Simulation summary

Q: What does transition-state theory on rev-vdW-DF2//r²SCAN+rVV10 give for the reaction Ta(NMe2)5 → Ta(NMe2)4* + NMe2* (Ta(NMe2)5 = pentakis(dimethylamido)tantalum) at a full inhibitor layer of butanethiol (bound by BuSH → C4H9S* + ½ H2; 5.7 per nm²), less one molecule per cell, on clean (0001) facet of Ru (1.57 nm² supercell, gas pressure 10 Pa) (remark: not checked against measurements; from a constrained structure, not a true saddle; the final products' energy is unknown; with estimated vibrations)?
A: The log10 of the site-normalized net reaction rate in s⁻¹ at 150 °C, with competing channels neglected is -78.6, the log10 of the site-normalized net reaction rate in s⁻¹ at 250 °C, with competing channels neglected is -64.8 and the log10 of the site-normalized net reaction rate in s⁻¹ at 350 °C, with competing channels neglected is -55.5.

Q: What does transition-state theory on r²SCAN+rVV10 give for the reaction GeH4 → GeH3* + H* on a-HfO2 (6.7 OH/nm²) (1.19 nm² supercell, gas pressure 10 Pa) (remark: this method missed its lab check on sticking probabilities; one patch of a glass that a learned potential made; the product can fall back, so it assumes a further step that takes 1 s; the product is barely a minimum; with estimated vibrations)?
A: The log10 of the site-normalized net reaction rate in s⁻¹ at 150 °C, with competing channels neglected is -25.1, the log10 of the site-normalized net reaction rate in s⁻¹ at 250 °C, with competing channels neglected is -22.9, the log10 of the site-normalized net reaction rate in s⁻¹ at 350 °C, with competing channels neglected is -21.4 and the log10 of the site-normalized net reaction rate in s⁻¹ at 450 °C, with competing channels neglected is -20.3.

Q: What does transition-state theory on rev-vdW-DF2//r²SCAN+rVV10 give for the reaction [C4H12NSi]* + Mo(CO)6 → [C4H12NSi]Mo(CO)5* + CO at a full inhibitor layer of bis(dimethylamino)dimethylsilane (bound by SiMe2(NMe2)2 + H* → SiC4H12N* + C2H7N; 2.1 per nm²) on a-SiO2 (4.1 OH/nm²) (1.45 nm² supercell, gas pressure 10 Pa) (remark: not checked against measurements; one patch of a glass that a learned potential made; the slab has a lower form; with estimated vibrations)?
A: The log10 of the site-normalized net reaction rate in s⁻¹ at 150 °C, with competing channels neglected is -14.3, the log10 of the site-normalized net reaction rate in s⁻¹ at 250 °C, with competing channels neglected is -11.6 and the log10 of the site-normalized net reaction rate in s⁻¹ at 350 °C, with competing channels neglected is -9.7.

Q: What does transition-state theory on optB88-vdW//r²SCAN+rVV10 give for the reaction N-H* + HfCl4 → N-HfCl3* + HCl at a full inhibitor layer of dichlorodimethylsilane (bound by SiMe2Cl2 + H* → SiC2H6Cl* + HCl; 2.6 per nm²) on non-crystalline Si3N4 with 4.3 surface NH2 and 4.3 surface NH per square nanometer (1.16 nm² supercell, gas pressure 10 Pa) (remark: not checked against measurements; its edge-sharing tetrahedra may be unusually reactive; one patch of a glass that a learned potential made; the slab has a lower form; with estimated vibrations)?
A: The log10 of the site-normalized net reaction rate in s⁻¹ at 150 °C, with competing channels neglected is -11.1, the log10 of the site-normalized net reaction rate in s⁻¹ at 250 °C, with competing channels neglected is -9.4 and the log10 of the site-normalized net reaction rate in s⁻¹ at 350 °C, with competing channels neglected is -8.3.